compound, symmetry, functional, remark, formation enthalpy [eV/atom]
Sc3Au2Zn4, C2/m, SevenNet-0 (machine-learned potential), -, -0.57
Au6InSn, Cmmm, LDA, -, -0.06
MnCo3, P-6m2, PET-OMat-S (machine-learned potential), -, 0.04
Sc2SbBi, R-3m, HSE06, -, -1.00
MnCo2Ga3, P4/mmm, PET-OMat-S (machine-learned potential), -, -0.22
SrGe3Te4, Pm, revTPSS, doubtful: it includes the strain energy of another functional's geometry, -0.49
InAl3N3As, P3m1, HSE06, doubtful: it includes the strain energy of another functional's geometry, -0.61
Ir3Ni3Ge2Si2, Cm, r2SCAN, -, -0.29
Pb3Mg2S5, I4/mmm, MACE-MPA-0 (machine-learned potential), -, -0.81
Pb2BiInS5, Cmc21, PET-OMat-S (machine-learned potential), doubtful: it relaxed to a cell whose proportions differ from the given one's by over 8%, -0.49
GePb8C, R3m, MS-PBEl, doubtful: it includes the strain energy of another functional's geometry, 0.60
ordered CoGa0.8Al0.2, P4/mmm, PBEsol, -, -0.39